First-principles data

a-In-Zn-O (cation ratio In:Zn = 5:1), In atom (neighbours O at 2.09, 2.11, 2.13, 2.13 and 2.16 Å; nearest metal In at 3.28 Å; 4.83 Å from the defect) at an O vacancy (charge +1; the missing O was bonded to 1 In and 2 Zn; nearest metals In at 1.7 Å, Zn at 2.1 Å, Zn at 2.7 Å, In at 3.6 Å and In at 3.6 Å) | r2SCAN (remark: a learned potential made the glass; this form is never the stable one in HSE06) | s contribution to the local spin moment in the PAW sphere: 0.004 electrons | spin-up minus spin-down p occupancy of the atom's PAW sphere: 0.003 electrons | d-projected spin population within the atomic PAW sphere: 0.002 electrons
nitrided SiO2/Si(110) system, Si dangling bond (backed by three Si, a centre of the Pb family) near the interface, depth in Si = 0.8 Å, relative to interface 1 | HSE06 (remark: one site in one model; this method failed its lab check) | vertical transition level relative to the Si valence band maximum, q = 0 → -1: 1.30 eV | lattice relaxation energy following the vertical 0 → -1 transition: 0.34 eV | vertical transition level relative to the Si valence band maximum, q = -1 → 0: 0.54 eV | lattice relaxation energy following the vertical -1 → 0 transition: 0.42 eV | total mass-weighted displacement, 0/-1: 2.9 amu^½ Å